Calculated properties

Ga2PtLa6(10-10) surface (P-62m) by r2SCAN meta-GGA -> surface energy σ 0.83 J m⁻²
BaTi10Ga26O5 (I4/mmm), (001) surface by r2SCAN meta-GGA -> surface energy σ 0.48 J m⁻²